Q: What does r2SCAN give for KScSn2O6 [P4/mmm, tetragonal]?
A: The ΔE_f is -2.05 eV/atom.

Task: estimate the PBEsol result for Cr4MnFeB4 [P4/m] (+1.5% uniaxial strain along [001], other dimensions held).
Answer: DOS within ~0.2 eV of E_F 0.796 states/eV per atom, DOS spin polarization near E_F 8.05 %, maximum site-projected spin moment 1.468 μ_B, E(ε) − E(0) 2.780 meV per atom and uniaxial stress (tension positive) 6.670 GPa

Q: What does PBEsol+D3 give for cubic cesium thallium trichloride [Fm-3m, cubic] ([111] axis strained by +3%, remaining dimensions unchanged)?
A: The calculated lowest direct bandgap is 1.178 eV.

Q: What does PBEsol give for In2AlAs3 [P3m1, trigonal] ([1-100] axis strained by -3%, remaining dimensions unchanged)?
A: The E(ε) − E(0) is 8.715 meV per atom and the uniaxial stress (tension positive) is -3.395 GPa.

Q: What does PET-OMAD-S+D3(BJ) (machine-learned potential) give for Cu4OS [P-43m] (-1% uniaxial strain along [111])?
A: The mean atomic volume is 15.1 Å³/atom.

Task: estimate the PBE result for Sc3AlN4 [I4/mmm, tetragonal].
Answer: calculated lowest direct bandgap 0.363 eV

Task: estimate the PBE result for YMn4Ni5In2 [P4/mbm, tetragonal].
Answer: total magnetic moment per atom 1.24 μB per atom

In the lab, unstrained FeTe (P4/nmm) shows an ordered moment of 2.3 μB (for Fe, approximate).
Task: estimate the PBE+rVV10L result for hexagonal iron telluride (-0.5% axial strain in the [0001] direction).
Answer: DOS within ~0.2 eV of E_F 0.815 states/eV per atom, average Fermi velocity 3.539 10⁵ m/s, DOS spin polarization near E_F -8.18 % and maximum site-projected spin moment 1.552 μ_B

Task: estimate the rVV10 result for WMo3O12 [Pm].
Answer: ΔE_f -2.13 eV/atom

Q: What does PBE give for a two-dimensional (2D) nanosheet of Ta3SnSe8 (constrained to the Ti3SnSe8 lattice)?
A: The DOS within ~0.2 eV of E_F is 0.498 states/eV per atom.

Q: What does PBEsol give for InScN2 [P3m1] (at 3 GPa)?
A: The a-axis lattice constant is 3.521 Å, the unit-cell edge length c is 5.389 Å, the calculated density is 5.389 g cm⁻³, the mean NN distance is 2.098 Å, the shortest N–neighbor distance in the first coordination shell is 2.082 Å and the maximum first-shell N–neighbour separation r_max is 2.166 Å.

Task: estimate the r2SCAN result for CuAu-ordered InGaSb2.
Answer: mean atomic volume 32.0 Å³/atom

Task: estimate the GLLB-SC result for HfTiSi2O8 [Pmmm, orthorhombic] (biaxially strained by -1.5% in the (010) plane).
Answer: hole effective mass m_h* harmonically averaged over directions 2.333 m₀

Task: estimate the r2SCAN result for MgZn2Se3 [P3m1, trigonal].
Answer: ΔE_f -1.04 eV/atom

Q: What does SCAN give for Ca5OS4 [I4/mmm, tetragonal]?
A: The calculated VBM–CBM gap is 2.58 eV.

Task: estimate the PBE result for Mn3CuZn4 [Im-3m] (-1% biaxial strain in the (111) plane).
Answer: mean atomic volume 13.3 Å³/atom